(-111) facet of monoclinic HfO2 hydroxylated to 2.3 terminal and 2.3 bridging OH sites per nm², band of the Hf-O stretch of O bonded to three Hf and Mo (mixed with the Hf-O stretch of O bonded to Hf and Mo; Mo-O stretch of O bonded to three Hf and Mo; one mode per cell) at the reacting site before the step O-H* + O-MoO2Cl* → (O)2MoO2* + HCl (earlier: MoO2Cl2 binds at O-H and loses Cl as HCl), slab model with a cell area of 1.3 nm²; r2SCAN+rVV10 (remark: other bonds also changed, which the equation doesn't show); d_avg of the bonds involved in the stretching mode 2.170 Å; bond-projected interatomic force constant in Cartesian coordinates 3.7 eV/Å²
TiSi (Pnma), Os migration by the vacancy mechanism, on Ti's site, paired with a vacancy of Ti, axes b < c < a; r²SCAN; q_Bader(Os) at the transition state -0.97 e; local magnetic moment on Os in the transition state 0 μ_B; saddle-point relaxation volume -0.4 Å³; minimum Os-Si distance at the transition state 2.50 Å; minimum Os-Ti distance at the transition state 3.19 Å
NH3-induced splitting of Si(OSiH3)3-OH (SiO2 model cluster) at its Si–O bond under aqueous conditions, 3 additional explicit water molecules, 1 M etchant, associative mechanism; PBE0-D3(BJ)/SMD//B3LYP-D4 (remark: this method missed its lab check); Gibbs free energy barrier at 25 °C (largest rise from the reactants or any preceding minimum) 127.9 kJ mol⁻¹; lg(k/s⁻¹) per bond from Eyring theory at 25 °C and c(etchant) = 1 mol/L -9.6
reaction Ni(Me-amd)2(g) + Si2H6(g) → NiSi2(s) + 2 CH3NC(CH3)NCH2(g) + 4 H2(g), Me-amd: N,N'-dimethylacetamidinate; CCSD(T) with measured sublimation enthalpies and rev-vdW-DF2's formation energy of the solid; reaction enthalpy ΔH at T = 298 K 0.07 eV
trisilylamine adsorbed on bare bixbyite Y2O3(111), coverage 0.52 per nm², intact; r2SCAN+rVV10 in VASP (remark: not checked against measurements; at best metastable, as a reacted form is lower in r2SCAN+rVV10); Ead (negative values indicate attraction to the surface) -2.02 eV
the gas-phase insertion ScCp2Cl + SiCl2 → Sc(SiCl3)Cp2; collision-limit rate theory on r2SCAN-D4//ωB97X-D3(BJ) (remark: the same calculation in ωB97M-V missed its lab check on rates; no saddle was found, and the real rate may be far lower; may be far slower at low pressure; the bond is only partly broken in the product); log10 of the upper-bound bimolecular rate constant in cm³/(molecule·s) at 100 °C (high-pressure limit) -9.6; log10 of the upper-bound bimolecular rate constant in cm³/(molecule·s) at 200 °C (high-pressure limit) -9.5; log10 of the upper-bound bimolecular rate constant in cm³/(molecule·s) at 300 °C (high-pressure limit) -9.5; log10 of the upper-bound bimolecular rate constant in cm³/(molecule·s) at 400 °C (high-pressure limit) -9.4
H loss from adsorbed SiH2Cl2 to give SiHCl2* and H* on the Co/Si termination of CoSi(100) after preadsorption of 4.3 PF3/nm², periodic surface cell of 1.17 square nanometres; harmonic transition-state theory on RPBE//rev-vdW-DF2; common logarithm of the rate constant of the back reaction in s⁻¹ per site, at 300 °C and unit coverages 10.8; log10 of the unblocked reaction probability per gas-surface encounter at 300 °C (no blocking by the layer) -12.2
RuO2(100)(O-terminated)/Hf0.5Zr0.5O2(001)/RuO2(100)(O-terminated) supercell in short circuit, with Hf0.5Zr0.5O2 in the monoclinic P21/c phase, 8 cation planes thick, ordered alloy, clamped to the polar phase's lattice, twofold axis a along the polar phase's long axis, rutile RuO2 strained to fit the film, abrupt single-domain model; r2SCAN+rVV10 (remark: not checked against measurements); polarization along the film normal for the mid-film structure at zero electric field, with respect to cubic fluorite 0.0 μC/cm2; electric displacement field (D) at the film midplane 0.0 μC/cm2; out-of-plane strain at the film center relative to bulk with the same in-plane lattice parameters 0.3 %
additional Y atom in phosphosilicate glass (PSG) containing one P atom for every eight Si atoms, q = +1, mean over supercells; PBEsol on r2SCAN geometries (remark: not checked against measurements; the glass is a bond-switching model; a lower path may be missing; charge or spin leaves the guest in some cells); migration barrier over 10 Å from the lowest-energy site 4.38 eV
hydroxylated rutile SnO2(110) with 4.7 terminal OH and 4.7 bridging OH per nm², reaction O-H* + GaCl3 → O-GaCl2* + HCl (first ligand exchange), 1.29 nm² simulation cell; rev-vdW-DF2//r2SCAN+rVV10 (remark: not checked against measurements; sensitive to the slab's thickness); reaction energy from separated reactants to separated products -0.20 eV; overall reaction energy at the best site found, separated reactants to separated products -0.55 eV; product-complex energy relative to the separated reactants (products adsorbed, not yet desorbed) -0.56 eV; desorption energy of the gaseous product 0.36 eV
a Ga dangling bond (backed by three N) with added F near the interface of SiO2 on GaN(1-100), 0.6 Å into the GaN from interface 1; HSE (remark: one site in one model; the site was built around H, so may be tight; a lower structure may be missing; not checked against measurements); Eb,F (positive if bound) w.r.t. interstitial F 5.2 Å into GaN at EF = EV(GaN) 3.34 eV; binding energy (bound if positive) versus interstitial F at a depth of 5.2 Å in GaN, Fermi energy at mid-gap of GaN 3.34 eV; energy gained by moving F from an interstitial site 5.2 Å into GaN to the bound site, EF at the conduction-band edge of GaN 2.98 eV
Pt(111) (clean surface), O atom (bonded to C; O-C 1.14 Å; one of 3 alike) of intact adsorbed Mo(CO)6, adsorbed at an areal density of 0.94/nm²; PBEsol ΔSCF on r2SCAN+rVV10 geometries (remark: its lab check passed, but had no case like this; at best metastable, as a reacted form is lower; a charge-transfer final state, so the main line may lie higher); O 1s BE (vs. EF, one-point calibration to experiment) 532.36 eV